Computed values

α-SnO in P4/nmm was studied in r2SCAN+rVV10, where its elongation of the equilibrium crystal shape equals 1, its flatness of the minimum-surface-energy crystal shape equals 2.35, its percentage of total facet area from the dominant form in the equilibrium morphology equals 44 %, its area-averaged γ of the equilibrium crystal shape (ECS) equals 0.48 J/m², its E_f of a 5 nm nanoparticle equals -1.353 eV atom⁻¹ and its sphericity Ψ of the equilibrium particle shape equals 0.84.

Neutral Va(Pd) in Ga5Pd13 in #12 (Pd-rich) was studied in r²SCAN, where its formation energy E_f equals 1.03 eV.